Crystal; Symmetry; Case; Theory; Result
CrPdOSe; Pm; +1.6% uniaxial strain along [001]; DFT (LDA); "density of states within about 0.4 eV of the Fermi energy 0.659 states/eV per atom; highest spin magnetic moment among all atomic sites 1.699 Bohr magnetons; strain energy Es 2.044 meV per atom; uniaxial tensile stress (negative in compression) 3.264 GPa"
RbSrI3; Pnma; -; B3LYP; theoretical VBM–CBM gap 5.1 eV